With r²SCAN, we obtain for the (112) surface of TaCo2B2 in I4/mmm (no spin) a surface formation energy of 3.0 J m-2.

Calculations on the (103) Y2O2Te surface in I4/mmm with r²SCAN yield a surface formation energy of 0.8 J m-2.

With r2SCAN+rVV10, we obtain for the (100) OsPS surface in P21/c a surface formation energy of 1.6 J m-2.

Calculations on the (110) Nb3B2 surface in P4/mbm with r²SCAN yield a surface formation energy of 3.5 J m-2.